r²SCAN+U gives Na3Mg2FeO6 (space group C2/m, #12) an effective mass of electrons of 3.80 m_0.
DFT (r2SCAN) gives Sr2ScSnO6 (space group Fm-3m, #225) a total magnetic moment per atom of 0.1 Bohr magnetons per atom.
r²SCAN+U gives ScCrTeO6 (space group P-31c, #163) a Bader volume averaged over Sc sites of 8.7 Å^3, a Bader volume averaged over Cr sites of 7.6 Å^3, a Bader volume averaged over Te sites of 8.3 Å^3 and a Bader volume averaged over O sites of 12.7 Å^3.
hybrid DFT (HSE06) predicts that C13H11CuNO4 (space group Cc, #9) has a calculated minimum direct band gap of 3.11 eV.
r²SCAN+rVV10 predicts that Y2FeB (space group R3m, #160) has a formation energy of -0.1 eV/atom.
r²SCAN+rVV10 gives C12H16S2 (space group Pc, #7) an effective hole mass along a direction tilted 14° from the normal to the a–b plane of 3.4 m_0 and an effective mass of holes at 14° to the a-axis of 9.4 m_0.
r²SCAN+rVV10 gives Ba2IrSnN (space group P4/mmm, #123) a small-sphere absorption in water over the 400–700 nm range of 26 μm²/μm³ and a small-sphere absorption in water over the 700–1350 nm range of 10 μm²/μm³.
hybrid DFT (HSE06) predicts that C15H14FNO4 (space group Pc, #7) has a calculated minimum direct band gap of 5.11 eV and a calculated fundamental gap including spin–orbit effects of 5.11 eV.
r²SCAN+rVV10 predicts that Y2PtTe (space group R-3m) has a L* value of 57, a CIELAB a* of 13, a CIE 1976 b* coordinate of -8 and a chroma in the CIE L*a*b* colour space of 16.
DFT (r2SCAN) gives FeCoIr3 (space group R3m, #160) a μ0M of 0.16 T and a DOS spin polarization at EF of 6 %.
r²SCAN+rVV10 predicts that K3Tm3NpS8 (space group R-3m) has an average partial charge on potassium by Bader partitioning of 0.82 e, an average partial charge on thulium by Bader partitioning of 1.98 e, an average partial charge on neptunium by Bader partitioning of 2.03 e and an average partial charge on sulfur by Bader partitioning of -1.30 e.
DFT (r2SCAN) gives Ba6Sc2W3O18 (space group R-3m, #166) a hole eff. mass (ab plane) of 3.2 m_0 and a mh* along c of 8.5 m_0.
DFT (r2SCAN) gives Sc4AuSnO (space group Cmcm, #63) an interband part of Im ε(ω) at a photon energy of 0.5 eV of 24, an interband part of Im ε(ω) at a photon energy of 0.75 eV of 39, an interband part of Im ε(ω) at a photon energy of 1 eV of 37, an interband part of Im ε(ω) at a photon energy of 1.25 eV of 26, an interband part of Im ε(ω) at a photon energy of 1.5 eV of 19 and an interband part of Im ε(ω) at a photon energy of 2 eV of 17.
hybrid DFT (HSE06) predicts that Li4TaN3 (space group Ibca, #73) has a calculated minimum direct band gap of 4.00 eV, a calculated fundamental gap including spin–orbit effects of 3.82 eV and a calculated smallest direct gap including spin–orbit coupling (SOC) of 3.98 eV.
DFT (r2SCAN) predicts that LaAg2In3 (space group C2/m, #12) has a small-sphere absorption in water over the 400–700 nm range of 15 μm²/μm³ and a small-sphere absorption in water over the 700–1350 nm range of 3.9 μm²/μm³.
r²SCAN+U+rVV10 shifted to the HSE06 gap predicts that PbMnInCl5 (space group C2/c, #15) has a refractive index at 589 nm nearly normal to the ab plane of 1.95, a refractive index for 589 nm light polarised at an angle of 8° to the a-axis of 1.98 and an index of refraction along b at a wavelength of 589 nm of 2.02.
DFT (r2SCAN) gives Ba2PtZn3Sn4 (space group P-4m2, #115) an interband part of Im ε(ω) at a photon energy of 0.5 eV of 76, an interband part of Im ε(ω) at a photon energy of 0.75 eV of 51, an interband part of Im ε(ω) at a photon energy of 1 eV of 33, an interband part of Im ε(ω) at a photon energy of 1.25 eV of 15, an interband part of Im ε(ω) at a photon energy of 1.5 eV of 12 and an interband part of Im ε(ω) at a photon energy of 2 eV of 21.
r²SCAN+rVV10 predicts that MnSnSe3 (space group P2_1/m, #11) has a C11 of 104 GPa, a C12 of 32.6 GPa, a C13 of 17.3 GPa, a C22 of 95.2 GPa, a C23 of 14.4 GPa and a C33 of 41.1 GPa.
r²SCAN+U predicts that USnCl6 (space group P-31c, #163) has a shortest U–Cl distance of 2.64 Å and a shortest Sn–Cl distance of 2.84 Å.
hybrid DFT (HSE06) gives ullmannite-type BiIrTe a calculated energy band gap of 1.0 eV.
r²SCAN+SOC predicts that C32H30N2O8 (space group P1, #1) has an Eg (r2SCAN+SOC) of 2.09 eV.
DFT (r2SCAN) gives IrP3O9 (space group Cc, #9) a C44 of 44.9 GPa, a C55 of 52.5 GPa, a C66 of 54.6 GPa, a C15 of -17.0 GPa, a C25 of 16.1 GPa and a C35 of 4.2 GPa.
r²SCAN shifted to the HSE06 gap gives Pb2CuNpO6 (space group C2/m, #12) a n(589 nm) for E ⊥ bc of 2.46, an index of refraction along b at a wavelength of 589 nm of 2.49 and a refractive index at 589 nm for light polarized along c of 2.53.
r²SCAN+U gives Mg(VO)4(PO4)4 (space group P1) a V 3d orbital occupancy per atom of 2.9, a centroid of the occupied V 3d PDOS (E_VBM = 0) of -4.77 eV, a P 3p orbital occupancy per atom of 1.0, a centroid of the occupied P 3p PDOS (E_VBM = 0) of -6.85 eV, an O 2p orbital occupancy per atom of 4.9 and a centroid of the occupied O 2p PDOS (E_VBM = 0) of -4.54 eV.